Sr2Pt3CuGa4 (space group P-4m2)
functional: DFT-r2SCAN
mean Sr Bader volume: 17.9 Å³
mean Pt Bader volume: 26.8 Å³
mean Cu Bader volume: 16.8 Å³
mean Ga Bader volume: 15.7 Å³

Fe2PuCl8 (space group C2/m)
functional: r2SCAN+U+rVV10
electron DOS mass mde: 9.4 m₀
effective conduction band density of states (300 K): 7.2e+20 cm⁻³
energy separation to the next conduction band of the same spin: 0.22 eV
effective mass (holes): 19 m₀
hole DOS mass mdh: 12 m₀
effective valence band density of states (300 K): 1.1e+21 cm⁻³

Au3P11 (space group Cm)
functional: DFT-r2SCAN
electron mass 7° off the ab-plane normal: 0.43 m₀
electron effective mass in a direction tilted 7 degrees from the a axis: 0.58 m₀
electron effective mass along b: 0.63 m₀

Li2AgRhF8 (space group Cmmm)
functional: r2SCAN shifted to the HSE06 gap
refractive index n along [100] at λ = 589 nm: 2.38
b-axis refractive index at 589 nm: 1.83
refractive index nc at 589 nm: 2.04